Computed values

gas-phase reaction Al(nBu)Cl2 → AlCl2 + nBu
functional: ωB97M-V//PBE0-D3(BJ)
remark: not checked against measurements
reaction enthalpy for bond cleavage at 298 K: 345.9 kJ mol⁻¹
free energy change ΔG for the reaction at 298 K, 1 bar: 288 kJ mol⁻¹
free energy change ΔG for the reaction at 500 K, 1 bar: 247 kJ mol⁻¹
free energy change ΔG for the reaction at 700 K, 1 bar: 206 kJ mol⁻¹

the gas-phase reaction Ru(PhEt)(tBu-dad) → Ru(PhEt) + tBu-dad, PhEt: ethylbenzene, tBu-dad: 1,4-di-tert-butyl-1,4-diazabutadiene
functional: PBE0-D3(BJ)
remark: not checked against measurements; the functionals disagree widely
reaction enthalpy for bond cleavage at 298 K: 333.3 kJ mol⁻¹
entropy of reaction, ΔS_rxn (T = 298 K, P = 1 bar): 243 J/(mol K)

the gas-phase reaction SiCp(NMe2)3 → Si(NMe2)3 + Cp
functional: ωB97M(2)//PBE0-D3(BJ)
remark: not checked against measurements
reaction enthalpy for bond cleavage at 298 K: 328.0 kJ mol⁻¹

gas-phase reaction AlF3(CO) → AlF3 + CO
functional: r²SCAN-D4//PBE0-D3(BJ)
remark: this method missed its lab check
reaction enthalpy for bond cleavage at 298 K: 65.9 kJ mol⁻¹